DFT results

With r²SCAN+U, we obtain for RaFeOsO6 [P312] an average Ra Bader charge of 1.76 e, an average Fe Bader charge of 1.93 e, an average Os Bader charge of 2.74 e and an average O Bader charge of -1.07 e. Calculations on CuNb13O33 [C2/m] with r²SCAN shifted to the HSE06 gap yield a long-wavelength index of refraction of 2.18, a high-frequency relative permittivity of 4.76, a n at 589 nm of 2.30, a long-wavelength Δn of 0.080, a birefringence (λ = 589 nm) of 0.148 and an optical absorption edge at 1 μm⁻¹ (direct transitions only) of 2.38 eV. With r²SCAN shifted to the HSE06 gap, we obtain for Li2PaPuO6 [R-3] an ordinary-ray index of refraction at a wavelength of 589 nm of 2.15 and a real part of the refractive index for E ∥ c at 589 nm of 2.19. With r²SCAN+rVV10, we obtain for TlUCl6 [C2/m] a magnitude of the spin contribution to the uranium magnetic moment in the presence of SOC of 1.00 μ_B. Calculations on Na3Mg2RhO6 [C2/m] with r²SCAN yield an average rhodium spin moment with its induced spin polarisation included of 2 μ_B. With r²SCAN, we obtain for Zr2Mn3Ga [R-3m] a Zr-4d N(EF) per eV per Zr atom of 1.00, a Mn-3d N(EF) per eV per Mn atom of 0.47, a Ga-4s N(EF) per eV per Ga atom of 0.035 and a Ga-4p N(EF) per eV per Ga atom of 0.19. With r²SCAN, we obtain for Cs2(H3PO4)(SeO4) [P21/c] a slope of Eg versus pressure of 102 meV/GPa, a calculated V(dE_g/dV) of -2.06 eV, a calculated volume deformation potential of the minimum direct band gap of -2.01 eV and an inverse volume compressibility of 20.2 GPa. With r²SCAN, we obtain for La4Ag2ZnAl [R-3m] a principal EFG component Vzz at the Ag site of -0.02 ×10²¹ V/m², a principal EFG component Vzz at the Zn site of 1.27 ×10²¹ V/m², an asymmetry parameter η of the Zn EFG tensor of 0.00, an unsigned quadrupole coupling constant (QCC) of Zn of 3.76 MHz, a position of the highest-frequency peak in the zinc NQR spectrum of 1.13 MHz and a principal EFG component Vzz at the Al site of -0.37 ×10²¹ V/m².